Computed values

| formula | case | functional | remark | nuclear quadrupole coupling constant C_Q of ⁶⁷Zn [MHz] | ηQ |
|---|---|---|---|---|---|
| InGaZnO4 (amorphous, low density, 5.24 g/cm³) | Zn atom (bonded to 4 O at 1.85 to 2.15 Å), quenched structure 4, no defects | r2SCAN meta-GGA | such values missed their lab check; a learned potential made the glass | -33.5 | 0.58 |